Computed values

Formula  Symmetry  Theory  Remark  Magnetic moment per atom [μB per atom]
tetragonal Ag6GeO4(SeO4)  I41/amd  DFT (r2SCAN)  -  0.00
orthorhombic CsVOF3  Pbam  r2SCAN+rVV10  -  0.00
wurtzite InSb  P63mc  DFT (r2SCAN)  -  0.00
trigonal Ba24Pt3Ti20SnO72  P3m1  DFT (r2SCAN)  -  0.00
tetragonal Zr2CuAl5  P4/mmm  DFT (r2SCAN)  -  0.00
orthorhombic Al2MoO6  Pbcn  r2SCAN+U  -  0.00
stannite Cu2HgSnTe4  -  r2SCAN+rVV10  -  0.00
tetragonal CaCuSn3  I4mm  DFT (r2SCAN)  -  0.00
orthorhombic perovskite GdGaO3  -  r2SCAN+rVV10  -  0.00
hexagonal Sc3Mg3Pt2  P-62m  DFT (r2SCAN)  -  0.00
cubic NbV2  Fd-3m  DFT (r2SCAN)  -  0.00
orthorhombic Cd2ZnTe2Se  Cmc21  DFT (r2SCAN)  -  0.00
tetragonal TlLaTe4  P4/nbm  DFT (r2SCAN)  -  0.00
211 MAX phase Nb2AlC  -  DFT (PBEsol)  -  0.00
cubic PtSnSe  P213  r2SCAN+rVV10  -  0.00
orthorhombic La2Pt4In3  Cmce  DFT (r2SCAN)  -  0.00
monoclinic Hf2Ni6Pt  C2/m  DFT (r2SCAN)  -  0.00
Bi3InO6  R-3  r2SCAN+rVV10  -  0.00
Zn2AlPN4  I-4  hybrid DFT (HSE06)  -  0.00
tetragonal ErRhP  I41md  DFT (r2SCAN)  4f moments left out  0.00
cubic LiCa4Ga  F-43m  DFT (r2SCAN)  -  0.02
orthorhombic NiRu2Al3  Cmmm  DFT (r2SCAN)  -  0.00
orthorhombic Ba3Bi4  Cmcm  r2SCAN+rVV10  -  0.00
ZnAlSbTe  Pmm2  r2SCAN+rVV10  -  0.00